DFT results

compound & space group & system & method & remark & result \\
\hline
orthorhombic Ge$_{3}$Si$_{4}$ & Imm2, orthorhombic & P$_{Si}$ (site 6 of 8), 1 out of 16 & LDA & - & calculated gap between the highest occupied and lowest unoccupied levels 0.000 eV \\
trigonal ordered Sn$_{0.25}$Si$_{0.25}$Ge$_{0.5}$ & P3m1, trigonal & P$_{Ge}$ (next to 4 Si), 1 out of 16 & HSE03 & - & calculated gap between the highest occupied and lowest unoccupied levels 0.000 eV \\
HfZrO4 & P-4m2 & neutral Hf vacancy, 24-atom cell & HSE06 & - & calculated gap between the highest occupied and lowest unoccupied levels 2.278 eV; total spin magnetic moment of the cell 4 μ_B; maximum atom-resolved spin moment 0.709 μ_B \\
trigonal Mo$_{4}$SSe$_{4}$Te$_{3}$ & P3m1, trigonal & - & r2SCAN+rVV10 & - & calculated gap between the highest occupied and lowest unoccupied levels 0.061 eV \\
In3GaAl2Sb6 & P-4m2 & - & PW91 & - & calculated gap between the highest occupied and lowest unoccupied levels 0.185 eV \\
GeSi9 & Imm2 & neutral Ge interstitial, 30-atom cell & r2SCAN & - & calculated gap between the highest occupied and lowest unoccupied levels 0.000 eV \\
trigonal Cd$_{3}$Hg$_{3}$S$_{2}$Se$_{4}$ & P3m1, trigonal & Br$_{Se}$ (site 2 of 4), 1 out of 12 & PBEsol & - & calculated gap between the highest occupied and lowest unoccupied levels 0.000 eV \\
rhombohedral AsGa$_{5}$P$_{2}$Sb$_{2}$ & R3m, rhombohedral & Zn$_{Ga}$ (next to 1 As and 3 Sb), 6.67% Zn doping & vdW-DF-C09 & - & calculated gap between the highest occupied and lowest unoccupied levels 0.000 eV \\
CsRbB2C14 & Cm & neutral B interstitial, 36-atom cell & revPBE & - & calculated gap between the highest occupied and lowest unoccupied levels 0.066 eV \\
B20 RuSi & - & neutral F$_{i}$, supercell of 32 atoms & LDA & - & calculated gap between the highest occupied and lowest unoccupied levels 0.000 eV \\
InGa3Te2Se2 & P3m1 & Cl substituting for Te (next to 3 Ga), 1 in 8 & PBE+D3(BJ) & doubtful: the moment doesn't fit the electron count, so bands are partly filled on this k-mesh & calculated gap between the highest occupied and lowest unoccupied levels 0.000 eV \\
Al4In4Sb5As3 & P3m1 & Hg substituting for In (site 1 of 4), 25% Hg & PBE+D3 & - & calculated gap between the highest occupied and lowest unoccupied levels 0.000 eV \\
rhombohedral GeSb$_{2}$Se$_{2}$Te$_{2}$ & R3m, rhombohedral & Ga$_{Ge}$, 1 out of 4 & r2SCAN+rVV10 & - & calculated gap between the highest occupied and lowest unoccupied levels 0.000 eV \\
rock-salt SnTe & - & - & HSE06 & - & calculated gap between the highest occupied and lowest unoccupied levels 0.140 eV \\
ilmenite CdTiO3 & R-3 & N substituting for O, 16.7% N & B3LYP & - & calculated gap between the highest occupied and lowest unoccupied levels 2.109 eV; total spin magnetic moment of the cell 1 μ_B; maximum atom-resolved spin moment 0.547 μ_B \\
cubic AlN & F-43m, cubic & neutral N$_{i}$, supercell of 32 atoms & HSE06@PBE & - & calculated gap between the highest occupied and lowest unoccupied levels 1.753 eV; total spin magnetic moment of the cell 1 μ_B; maximum atom-resolved spin moment 0.235 μ_B \\
hexagonal CaClHO & P6$_{3}$mc, hexagonal & P$_{O}$, 25% P doping & HSE06+D3(BJ) & - & calculated gap between the highest occupied and lowest unoccupied levels 0.000 eV \\
In3AlAs3Bi & Amm2 & Se substituting for Bi, 1 in 4 & PBEsol & - & calculated gap between the highest occupied and lowest unoccupied levels 0.000 eV \\
Mo2STe3 & P3m1 & neutral Mo vacancy (next to 6 Te), 24-atom cell & PBE & - & calculated gap between the highest occupied and lowest unoccupied levels 0.000 eV \\
Ga2AlSb3 & P3m1 & neutral Al interstitial, 24-atom cell & PBEsol & - & calculated gap between the highest occupied and lowest unoccupied levels 0.000 eV \\
SiC & I-4m2 & neutral Si vacancy, under +1% of biaxial strain in the (001) plane, 32-atom cell & HSE06+D3(BJ) & - & calculated gap between the highest occupied and lowest unoccupied levels 0.000 eV; total spin magnetic moment of the cell 2 μ_B; maximum atom-resolved spin moment 0.237 μ_B \\